Calculated properties

At the DFT-r2SCAN level, rhombohedral KCa2InCl6 (No. 146) (remark: without LO-TO splitting) shows a top optical phonon of 257 cm⁻¹.
At the DFT-r2SCAN level, cubic InSnSb (No. 216) (at the lattice parameters of AgSnSb) (remark: without LO-TO splitting) shows a top optical phonon of 144 cm⁻¹.
At the r2SCAN+rVV10 level, orthorhombic PbO (No. 62) (under biaxial strain of -2% in the (100) plane) (remark: without LO-TO splitting) shows a top optical phonon of 530 cm⁻¹.
At the PET-OMat-S (machine-learned potential) level, hexagonal BaAuCu (No. 187) (remark: without LO-TO splitting) shows a top optical phonon of 135 cm⁻¹.
According to DFT-PBEsol, NbRhSn (F-43m) (remark: without LO-TO splitting) has a top optical phonon of 224 cm⁻¹.
According to DFT-PBEsol, orthorhombic BaY2O4 (No. 63) (at the lattice parameters of BaLa2O4) (remark: without LO-TO splitting) has a top optical phonon of 470 cm⁻¹.
According to DFT-HSE06, orthorhombic HfSc3Ir2 (No. 42) (at the lattice parameters of HfSc3Co2) (remark: without LO-TO splitting) has a top optical phonon of 296 cm⁻¹.
At the DFT-r2SCAN level, orthorhombic Sc3Zr2TiCo6 (No. 65) (under biaxial strain of -1.2% in the (001) plane) (remark: doubtful; without LO-TO splitting) shows a top optical phonon of 287 cm⁻¹.
At the PET-OMat-S (machine-learned potential) level, trigonal CaMg2P2 (No. 164) (uniaxial [0001] strain of -2.4%) (remark: without LO-TO splitting) shows a top optical phonon of 315 cm⁻¹.
According to DFT-PBEsol, rhombohedral CdPb2Zn2Se5 (No. 160) (at the lattice parameters of CdHg2Zn2Se5) (remark: without LO-TO splitting) has a top optical phonon of 249 cm⁻¹.
According to r2SCAN+D3(BJ), monoclinic Sb3InSe2S2Te2 (No. 8) (at the lattice parameters of Sb3GaSe2S2Te2) (remark: without LO-TO splitting) has a top optical phonon of 263 cm⁻¹.
At the SevenNet-0 (machine-learned potential) level, rhombohedral HfInSeS (No. 160) (remark: without LO-TO splitting) shows a top optical phonon of 253 cm⁻¹.